Computed values

Compound	Symmetry	System	measured	Theory	Remark	Result
TaPtS2Se2	P3m1	Nb substituting for Ta, 1 in 4	-	r2SCAN meta-GGA	-	density of states within about 0.4 eV of the Fermi level 0.300 states/eV per atom
alumina (Al2O3)	P21/c, monoclinic	(010) surface, 6.0 Å film	Al2O3 (phase not stated): electron affinity 1.92 eV	WC	-	electron affinity 3.78 eV
1T-PtSe2	P-3m1	Ru substituting for Pt, 1 in 9	-	r2SCAN+rVV10	-	lattice constant a 3.741 Å; lattice constant c 5.067 Å; mean distance from the doped site to its 6 nearest neighbours 2.481 Å; change in volume per atom -3.487 %
gamma′-Cu3Al	-	sodium atom occupying an aluminum lattice site, 25% Na	-	WC	-	density of states within about 0.4 eV of the Fermi level 0.302 states/eV per atom
La3Bi2Te(100) slab	Immm, orthorhombic	9.2 Å film	-	r2SCAN+D3(BJ)-ATM+SOC	-	work function 3.10 eV
Ti3Pd4Al	Pmma, orthorhombic	neutral titanium vacancy (site 3 of 3), 32-atom cell, from the pure elements	-	r2SCAN+rVV10	doubtful: it includes the strain energy of another functional's geometry	defect formation energy 1.42 eV
MnCo3Al4(110) slab	P4/mmm, tetragonal	6.0 Å film	-	PET-OMat-S (machine-learned potential)	-	surface energy 1.99 J/m²
Cs2YbBr3Cl	Immm, orthorhombic	-	-	GGA-PBEsol	-	transverse speed of sound in a polycrystal 1.354 km/s; elastic Debye temperature 134.8 K
Ta3Ru4Cu	Pmmm, orthorhombic	neutral copper on the tantalum site (8-fold site), 32-atom cell	-	r2SCAN meta-GGA	-	mean outward shift of the defect site's first shell of neighbours 0.052 Å; largest shift of a host atom 0.162 Å
FeNi14Si	P4/mmm	neutral Si-on-Ni antisite (site 3 of 5), 32-atom cell, from the pure elements	-	GGA-PBEsol	-	defect formation energy -1.84 eV
RuPt(110) slab	P4/nmm, tetragonal	3.8 Å film	-	r2SCAN+D3(BJ)-ATM	-	work function 5.38 eV
BiSb2GaTe6	Cm, monoclinic	freestanding sheet, 1 layer	-	r2SCAN+D3(BJ)	-	calculated smallest direct gap 0.615 eV